* non-crystalline InGaZnO4, In atom (neighbours O at 2.08, 2.10, 2.13, 2.14 and 2.25 Å; nearest metal In at 3.24 Å; 2.37 Å from the defect) at an O vacancy (charge +1; the missing O was bonded to 1 In, 2 Ga and 1 Zn; nearest metals Ga at 2.0 Å, In at 2.4 Å, Ga at 2.5 Å, Ga at 2.8 Å and Zn at 2.9 Å): DFT (r2SCAN) (remark: not checked against measurements; a learned potential made the glass; it may ionize in a larger cell; this method's Ga and In couplings were 30 to 70% too small in two measured radicals; the isotropic part lacks core polarization; this form is never the stable one in HSE06) isotropic ¹¹⁵In hyperfine coupling 101 MHz, principal ¹¹⁵In hyperfine value (smallest in size) 92.0 MHz, principal ¹¹⁵In hyperfine value (middle in size) 93.0 MHz, principal ¹¹⁵In hyperfine value (largest in size) 117 MHz